{"compound": "the reaction Si2H6* → SiH3SiH2* + H* on Si-terminated NbSi2(10-12) precovered with 3.9 N(CH3)2 per nm²", "system": "1.53 nm² cell", "method": "rev-vdW-DF2", "remark": "the layer rearranges into a higher form than its reference, and a lower one may exist", "length of the breaking Si-H bond in the transition state [Å]": 1.92, "abs(ν_imag) at the TS, rigid slab [1/cm]": 77, "q_ads(TS), net Bader charge [e]": -0.64, "ZPE correction to the forward barrier [eV]": -0.03}
{"compound": "SiH₂I₂(ads) → SiHI₂(ads) + H(ads) on TiSi₂(111) (C54 phase, Si termination, Br precoverage 8.8 nm⁻²)", "system": "1.36 nm² cell", "method": "rev-vdW-DF2", "remark": "the layer has a lower arrangement that the search missed; the barrier may be too high, as the path starts above the reactants' lowest state; the surface itself rearranges; counts from the reactant's rearranged layer; the top may be too high, as its layer is in a higher form than the reactant's; the search may have missed a lower arrangement of the layer; may include a further rebuilding of the surface; the layer is metastable", "length of the breaking Si-H bond in the transition state [Å]": 2.14, "abs(ν_imag) at the TS, rigid slab [1/cm]": 458, "q_ads(TS), net Bader charge [e]": -0.45, "ZPE correction to the forward barrier [eV]": -0.07}
{"compound": "SiH₂OCH₃* → SiHOCH₃* + H* on Si-terminated HfSi(210) (b < c < a)", "method": "rev-vdW-DF2", "length of the breaking Si-H bond in the transition state [Å]": 2.08, "abs(ν_imag) at the TS, rigid slab [1/cm]": 753, "q_ads(TS), net Bader charge [e]": -0.67, "ZPE correction to the forward barrier [eV]": -0.10}
{"compound": "H loss from Si₃H₈* to give SiH₃SiH₂SiH₂* and H* on the Si-terminated (112) facet of tetragonal-phase WSi₂ already carrying 14.5 F adatoms per nm²", "system": "1.24 nm² cell", "method": "rev-vdW-DF2", "remark": "the layer has a lower arrangement that the search missed; the surface itself rearranges; counts from the reactant's rearranged layer; the top may be too high, as its layer is in a higher form than the reactant's; may include a further rebuilding of the surface", "length of the breaking Si-H bond in the transition state [Å]": 1.82, "abs(ν_imag) at the TS, rigid slab [1/cm]": 809, "q_ads(TS), net Bader charge [e]": -0.03, "ZPE correction to the forward barrier [eV]": -0.07}
{"compound": "cleavage of Si₃H₈* into SiH₃SiHSiH₃* + H* on a tetragonal MoSi₂(112) slab terminated by Si and pre-covered by 4.0 N(CH₃)₂ per nm²", "system": "1.24 nm² cell", "method": "rev-vdW-DF2", "length of the breaking Si-H bond in the transition state [Å]": 1.77, "abs(ν_imag) at the TS, rigid slab [1/cm]": 409, "q_ads(TS), net Bader charge [e]": -0.31, "ZPE correction to the forward barrier [eV]": -0.09}
{"compound": "SiH₃CH₃* → SiH₂CH₃* + H* on Si-terminated RhSi(011) (MnP type, b < a < c) with 8.8 Cl nm⁻² preadsorbed", "system": "1.58 nm² cell", "method": "rev-vdW-DF2", "length of the breaking Si-H bond in the transition state [Å]": 1.82, "abs(ν_imag) at the TS, rigid slab [1/cm]": 416, "q_ads(TS), net Bader charge [e]": 0.40}
{"compound": "the reaction Si3H8* → SiH3SiH2SiH2* + H* on Si-terminated CoSi2(111) precovered with 1.3 iPr-amd per nm²", "system": "1.49 nm² cell, iPr-amd: N,N'-diisopropylacetamidinate", "method": "rev-vdW-DF2", "length of the breaking Si-H bond in the transition state [Å]": 1.55, "abs(ν_imag) at the TS, rigid slab [1/cm]": 132, "q_ads(TS), net Bader charge [e]": -0.09, "ZPE correction to the forward barrier [eV]": -0.06}
{"compound": "reaction SiH* → H* + Si* on Si-terminated Mo3Si(110) precovered with 5.9 O per nm²", "system": "1.35 nm² cell", "method": "rev-vdW-DF2", "remark": "the layer rearranges into a higher form than its reference, and a lower one may exist", "length of the breaking Si-H bond in the transition state [Å]": 1.83, "abs(ν_imag) at the TS, rigid slab [1/cm]": 218, "q_ads(TS), net Bader charge [e]": -0.16, "ZPE correction to the forward barrier [eV]": -0.05}
{"compound": "step Si₂H₆* + Cl* → SiH₃SiH₂* + HCl* on Ru(0001) with a preadsorbed Cl coverage of 5.9 nm⁻²", "system": "1.02 nm² cell", "method": "rev-vdW-DF2", "remark": "the barrier may be too high, as the path starts above the reactants' lowest state; a lower path, on which other bonds change too, may exist; the barrier may be too low, as DFT didn't follow the whole path", "length of the breaking Si-H bond in the transition state [Å]": 2.73, "H-Cl separation at the saddle point for the nascent bond [Å]": 1.32, "abs(ν_imag) at the TS, rigid slab [1/cm]": 139, "q_ads(TS), net Bader charge [e]": 0.64, "ZPE correction to the forward barrier [eV]": 0.00}
{"compound": "reaction [CH3][N]1[SiH]2[N]([CH3])[C]12[CH3]* → [CH3][N]1[Si]2[N]([CH3])[C]12[CH3]* + H* on Ni(111)", "method": "rev-vdW-DF2", "remark": "it probably has a faster way to split", "length of the breaking Si-H bond in the transition state [Å]": 1.99, "abs(ν_imag) at the TS, rigid slab [1/cm]": 428, "q_ads(TS), net Bader charge [e]": 0.66}
{"compound": "SiH(CH₃)₃* decomposition to Si(CH₃)₃* and H* on the (111) face of iridium carrying 3.1 acetylacetonate groups per square nanometer", "system": "1.61 nm² cell, acac: acetylacetonate", "method": "rev-vdW-DF2", "remark": "the layer has a lower arrangement that the search missed; the barrier may be too high, as the path starts above the reactants' lowest state; the layer rearranges into a higher form than its reference, and a lower one may exist; the search may have missed a lower arrangement of the layer", "length of the breaking Si-H bond in the transition state [Å]": 1.70, "abs(ν_imag) at the TS, rigid slab [1/cm]": 85, "q_ads(TS), net Bader charge [e]": 0.19, "ZPE correction to the forward barrier [eV]": 0.03}